Simulation summary

NbPdGe [I4mm] by r2SCAN meta-GGA => V/N 15.8 Å3/atom
Sr2InO3H [I4mm] by TASK => average electron effective mass 0.55 m0